Simulation summary

When SiMe4 adsorbed on chlorinated rutile TiO2(110), with 2.6 terminal Cl and 2.6 bridging Cl per nm² (coverage 0.87 per nm², reacted: split into SiC2H6 (on Cl and O) and C2H6 (unbound), 2 Si-C bonds opened and 1 C-C bond formed) is calculated with HSE06-D3//r2SCAN+rVV10 (remark: not checked against measurements; depends on the slab's thickness; other products may be lower), the reactive adsorption energy from the gas (negative if exothermic) is -1.06 eV.
We ran r2SCAN on HSE06 geometries on F on O's site next to Si on Hf's site in HfZrO4 [Pc] (polar orthorhombic phase, Hf and Zr in alternate (001) planes, charge 0, spin 1/2, on the O site with 2 Hf and 1 Zr at a mean 2.11 Å, about C1 symmetry, nucleus: O with 1 Hf at 2.09 Å and 2 Zr at 2.09 to 2.17 Å, 2.53 Å from the atom with the most spin) (remark: this charge is never the stable one) and found that its quadrupole coupling eQVzz/h of ¹⁷O is 1.30 MHz and its net spin on the atom (in its Voronoi cell) is 0.040 electrons.
When cubic SrTiO3 (Pm-3m) doped with Cl on 2.08% of the O sites (1.0×10²¹ cm⁻³) (neutral dopants arranged periodically, fixed undoped r2SCAN cell, without spin-orbit interaction) is calculated with DFT (r2SCAN) (remark: the same calculation in HSE06 missed its lab check; forms that distort the whole host were lower), the Fermi level above the valence band edge is 2.544 eV, the optical effective mass of the electrons is 0.744 m_e and the unscreened plasma energy is 1.39 eV.
We ran RPBE//rev-vdW-DF2 on Al(CH2CHCH2)(CH3)(ads) → Al(CH2CHCH2)(ads) + CH3(ads) on NiAl(100) with Al termination and found that its activation barrier from the adsorbed reactant is 0.51 eV.
We ran harmonic transition-state theory on RPBE//rev-vdW-DF2 on the reaction Al(CH3CH(CH2)CH3)2(iPr-amd)* → Al(CH3CH(CH2)CH3)(iPr-amd)* + CH3CH(CH2)CH3* on Al/Cu-terminated θ-CuAl2(101) (iPr-amd: N,N'-diisopropylacetamidinate) (remark: the reactant is unbound in this method, so this means little) and found that its log10 of the forward rate constant in s⁻¹ (200 °C) is 7.3, its log10 of the forward rate constant in s⁻¹ (300 °C) is 8.2 and its log10 of the forward rate constant in s⁻¹ (400 °C) is 8.8.
When an O atom (bonded to 2 In and 2 Zn at 1.93 to 2.25 Å) in amorphous multicomponent oxide with In, Ga and Zn cations in a mole ratio of 2:1:2 (quenched structure 6, no defects) is calculated with HSE06 on r2SCAN geometries (remark: such values missed their lab check; a learned potential made the glass), the quadrupole coupling C_Q of ¹⁷O is 2.15 MHz.
We ran r2SCAN+rVV10 on a single Co adatom on Mo(110) with Pd in a quarter of its top layer (remark: functionals disagree on its spin; the added element's arrangement is assumed) and found that its energy change on exchange with a surface atom is -0.808 eV.
When a chromium interstitial in alpha-Ge (at the measured lattice, charge +1, spin 5/2, about Td symmetry, nucleus: Ge with 4 Ge at 2.45 to 2.51 Å and 1 Cr at 2.86 Å, 2.86 Å from the atom with the most spin, mean of 6 alike) is calculated with r2SCAN on HSE06 geometries (remark: the isotropic part lacks core polarization), the isotropic ⁷³Ge hyperfine coupling a is -1.75 MHz and the axial ⁷³Ge hyperfine coupling b (A∥ = a + 2b) is -0.67 MHz.
When aqueous [Cd(C2H4NO2)(OH)(H2O)4] (octahedral, singlet, ligand bound by 1 amine N; ligand, in any protonation state: glycinate) is calculated with ωB97M-V/SMD//B3LYP-D4 with no outer waters, the HOMO energy is -9.937 eV, the LUMO energy (may be a diffuse state) is 0.519 eV, the continuum solvation energy is -233.5 kJ/mol and the dipole moment is 15.87 D.
When an In atom (bonded to 6 O at 2.10 to 2.28 Å) in amorphous InZnO_x (In/Zn = 1/1) (quenched structure 6, no defects) is calculated with DFT (r2SCAN) (remark: such values missed their lab check, which had only other elements; a learned potential made the glass), the quadrupole coupling C_Q of ¹¹⁵In is 144 MHz and the field-gradient asymmetry η is 0.68.
We ran hybrid DFT (HSE06) on a V_O–N pair near the amorphous SiO2/β-Ga2O3(-201) heterointerface (distance into β-Ga2O3 from interface 1: 1.0 Å) (remark: one site in one model; a metastable level; includes a wider rearrangement of the stack; this method missed its lab check) and found that its transition level above valence band of β-Ga2O3 (+2/+1) is 1.77 eV and its transition level above valence band of β-Ga2O3 (+1/0) is 1.46 eV.
When the vacancy–scandium complex (V_Ga–Sc_Ga) in wurtzite GaN (0 charge state, S = 3/2, symmetry close to Cs) is calculated with PBEsol on HSE06 geometries, the net spin on all the Ga atoms is 0.01 electrons, the net spin on all the N atoms is 2.98 electrons and the net spin on all the Sc atoms is 0.01 electrons.
When the reactant complex of the gas-phase abstraction Ir(Me-amd)(CO)2 + NH2 → Ir(CH3NC(CH3)NCH2)(CO)2 + NH3 (doublet; Me-amd: N,N'-dimethylacetamidinate) is calculated with PBE0-D3(BJ)//ωB97X-D3(BJ) (remark: not checked against measurements), the enthalpy at 298 K relative to the separated reactants is -40.7 kJ/mol.
When an In atom (bonded to 5 O; 3.63 Å from the defect) at interstitial H (charge -1; as H on metal; nearest metals In at 1.8 Å, In at 1.9 Å, Zn at 2.2 Å, Zn at 3.5 Å and In at 3.5 Å) in amorphous InZnO_x (In/Zn = 5/1) is calculated with DFT (r2SCAN) (remark: not checked against measurements; a learned potential made the glass; usually not the lowest form at this charge; without the cell's charged background, about 0.2 eV higher per unit of positive charge; with the core hole its sign may differ), the initial-state In 1s binding-energy shift (relative to its element's mean in the defect-free film) is 0.22 eV and the initial-state In 1s binding-energy shift (relative to the same atom without the defect) is 0.04 eV.
When Ru(cymene)(chd) adsorbed on Ru(10-15) precovered with 5.9 CO per nm² (1.69 nm² cell, chd: 1,3-cyclohexadiene, cymene: p-cymene) is calculated with optB88-vdW//rev-vdW-DF2 (remark: the same calculation in rev-vdW-DF2 missed its lab check on clean surfaces; an adsorbate's ring lies on the surface, and has nearly left its metal), the adsorption energy (negative if bound) is -4.25 eV and the change in adsorption energy from the clean surface (positive if weaker) is 1.25 eV.
We ran HSE06-D3(BJ)//r2SCAN+rVV10 on the reaction H(g) + CH3* → CH2* + H2(g) (abstraction by a radical) at a surface C atom on otherwise hydrogen-terminated diamond(110) (with an H-terminated C neighbour, 1.07 nm² supercell) (remark: not checked against measurements) and found that its adsorption energy before reaction (negative if bound) is -0.04 eV, its reaction energy (from the separated reactants to the separated products) is -0.40 eV, its reaction energy (from the separated reactants to the adsorbed products, before desorption) is -0.47 eV and its desorption energy of the gaseous product is 0.07 eV.
When the band of the bend of CH bonded to two C and W (the 5th highest in wavenumber of 7 such; one mode per cell) at the reacting site after the step aniline → NHPh* + H* (aniline dissociates at a bond to H) on W(110) (clean) (1.1 nm² supercell) is calculated with r2SCAN+rVV10 (remark: not checked against measurements; the product may have lower forms), the infrared intensity (per cell, field normal to the surface) is 4.2 km/mol.
When a single Mg adatom at a close-packed step of Rh(100) is calculated with RPBE (remark: the same calculation in r2SCAN+rVV10 missed its lab check on barriers), the hopping barrier on the upper terrace is 0.497 eV, the hopping barrier along the step's foot is 0.331 eV, the barrier for descending the step by a hop, from its upper edge is 0.830 eV and the Ehrlich-Schwoebel barrier by a hop (descent saddle less terrace saddle) is 0.407 eV.
When a C atom (in C12H28HfO4; bonded to H, O and 2 C; C-O 1.41 Å, C-C 1.52 Å; one of 3 alike) of reacted Hf(OiPr)4 (split into C9H21HfO3 (on O) and C3H7O (on Si)) on a-SiO2 with OH coverage of 4.1 nm⁻² (0.34 nm⁻² coverage) is calculated with PBEsol ΔSCF on r2SCAN+rVV10 geometries (remark: its lab check passed, but had no case like this; one small patch, and a learned potential made the glass; the surface is metastable, as it has a lower form; other products may be lower), the core-level C 1s binding energy (from the vacuum level of the adsorbate-free surface, calibrated to one measured line) is 291.71 eV.
When the gas-phase abstraction Al(N(CH3)2)3 + CH3 → Al(CH3NCH2)(N(CH3)2)2 + CH4 is calculated with ωB97M-V//ωB97X-D3(BJ), the reaction enthalpy at 298 K is -61.9 kJ/mol, the Gibbs energy of reaction at 100 °C and 1 bar is -66.9 kJ/mol, the Gibbs energy of reaction at 200 °C and 1 bar is -68.3 kJ/mol, the Gibbs energy of reaction at 300 °C and 1 bar is -69.6 kJ/mol and the Gibbs energy of reaction at 400 °C and 1 bar is -70.9 kJ/mol.
We ran PBEsol at r2SCAN's lattice on the zirconium–silicon complex (Zr_Hf–Si_Hf) in monoclinic HfO2 [P21/c] (charge -1, C1 symmetry, local vibrational mode: the 2nd highest of 2, mainly a stretch of O-Si) (remark: its lab check passed, but had no case like this; may lie within the host's longitudinal optical band) and found that its harmonic wavenumber is 793 cm-1.
When N on O's site near the interface of amorphous Al2O3 on amorphous InGa3Zn2O8 (6.3 Å into the amorphous InGa3Zn2O8 from interface 1, at a site bonded to 1 Ga + 2 In + 1 Zn) is calculated with HISS (remark: one site in one model; includes a wider rearrangement of the stack; not converged with the cell's size; an unsure charge correction; the same calculation in HSE06 missed its lab check), the transition level above valence band of amorphous InGa3Zn2O8 (+5/+3) is 2.72 eV.
When the titanium–silicon complex (Ti_Al–Si_Al) in wurtzite AlN (charge state 0, C1 symmetry) is calculated with PBEsol at r2SCAN's lattice, the mean distance from Si to 3 N neighbours (for the defect's Si) is 1.763 Å.
When the reaction Si-Si + CH3OH → Si-OCH3 + H-Si of one molecule with one Si-Si bond in a-Si:H with 10 at.% H (H12Si108 model) (at one 2.43 Å bond picked for a low product, with the attacked Si bonded to 4 Si, and the leaving Si to 4 Si at angles of 62°, 91° and 119° to the bond) is calculated with PBE0-D3(BJ) on r2SCAN+rVV10 geometries (remark: barely checked against measurements; a learned potential made the glass; other bonds change too; some cells of the glass have a lower form; probably about 0.2 eV too low, to judge by coupled cluster on molecules; a higher saddle may lie on the way), the transition-state energy (relative to the free gas and the empty glass) is 1.42 eV.